DFT results

Q: What does PET-OMAD-S+D3(BJ) (machine-learned potential) give for ordered InSe0.75S0.25 (space group No. 156) (P3m1 ordering, 17% unlike pairs)?
A: The volume is 26.6 Å³ per atom.

Task: estimate the PET-OMat-S (machine-learned potential) result for Mg3HgSe2Te2 (space group No. 47).
Answer: volume 25.0 Å³ per atom